First-principles data

Formula; Space group; System; Method; Maximum first-shell In–neighbour separation r_max [Å]; Change in cell volume [%]
YInO3 (yttrium indium oxide); Pnma; at 6 GPa; r²SCAN; 2.171; -3.416